SevenNet-l3i5 (machine-learned potential) run on Hf2GaC [R-3m], [11-20] axis strained uniaxially by -1.5% (remark: without LO-TO splitting) finished: highest optical phonon frequency at Γ = 505 cm-1
DFT (PBEsol) run on ordered MgSe0.4Te0.6 [I-4m2], uniaxial [001] strain of +1.6%, laterally clamped (remark: without LO-TO splitting) finished: highest optical phonon frequency at Γ = 294 cm-1
PET-OMAD-S (machine-learned potential) run on Cu3In2 [C2/m] (remark: doubtful: it relaxed to a cell whose proportions differ from the given one's by over 8%; without LO-TO splitting) finished: highest optical phonon frequency at Γ = 207 cm-1
DFT (r2SCAN) run on KHgF [P4/nmm] (remark: without LO-TO splitting) finished: highest optical phonon frequency at Γ = 231 cm-1
DFT (PBEsol) run on ordered Cd0.2Zn0.8Te0.8S0.2 [I-4] (remark: without LO-TO splitting) finished: highest optical phonon frequency at Γ = 283 cm-1
WC run on Rb2AuH5 [I4mm], biaxial ε_∥ = +1.2%, (001) plane (remark: without LO-TO splitting) finished: highest optical phonon frequency at Γ = 2042 cm-1
DFT (PBEsol) run on Li2AgBiS4 [I-42m] (remark: without LO-TO splitting) finished: highest optical phonon frequency at Γ = 399 cm-1
DFT (PBEsol) run on B4P3Sb [Amm2], [001] axis strained uniaxially by +1.5% (remark: without LO-TO splitting) finished: highest optical phonon frequency at Γ = 782 cm-1